First-principles data

ordered SnS<sub>0.25</sub>Se<sub>1.75</sub> (No. 156); PBE+D3(BJ); density: 6.148 g/cm³; mean distance to the nearest neighbour: 2.786 Å; lattice constant a: 3.802 Å; lattice constant c: 22.86 Å; mean distance from the Sn site to its 6 nearest neighbours: 2.795 Å
ordered Ge<sub>0.5</sub>Sn<sub>2.5</sub>N<sub>4</sub> (No. 216), +3% uniaxial strain parallel to [001]; DFT (r2SCAN); density: 7.202 g/cm³; mean distance to the nearest neighbour: 2.062 Å; shortest distance from Ge to its first shell of neighbours: 1.979 Å; longest distance from Ge to its first shell of neighbours: 1.979 Å; mean transverse strain: -0.871 %
PbAl<sub>2</sub>HfO<sub>6</sub> (No. 44); DFT (PBE); density: 8.209 g/cm³; mean distance to the nearest neighbour: 1.980 Å; lattice constant a: 5.449 Å; lattice constant b: 7.524 Å; lattice constant c: 5.286 Å; mean distance from the Pb site to its 5 nearest neighbours: 2.517 Å
In<sub>2</sub>Al<sub>5</sub>P<sub>2</sub>As<sub>5</sub> (No. 160); DFT (PBE); density: 3.908 g/cm³; mean distance to the nearest neighbour: 2.467 Å; lattice constant a: 4.092 Å; lattice constant c: 70.43 Å; mean distance from the In site to its 4 nearest neighbours: 2.608 Å